First-principles data

Within r2SCAN+rVV10, a surface O atom (bonded to 3 Ir, and to Ti of the adsorbate; 0.1 Å above the adsorbate-free surface's top heavy atom) beside intact adsorbed Ti(NMe2)4 on Ir(111) with a quarter monolayer of O adsorbed at fcc hollows in a (2×2) pattern (coverage 0.98 per nm²) (remark: partly dissociated, with a bond stretched by over 18%) is found to have a bond length O-Ir of 2.10 Å and a bond length O-Ti (to the adsorbate) of 2.05 Å.